Computed values

HSE06 predicts that a (010) slab of Ga₃Al₂P₄Sb in Imm2 (slab thickness = 4.0 Å) has a calculated smallest valence-to-conduction band gap at the same k-point of 1.687 eV.
HISS gives a (010) slab of Sc₃Ga₂N₅ in Immm (slab thickness = 4.4 Å) a calculated smallest valence-to-conduction band gap at the same k-point of 2.992 eV.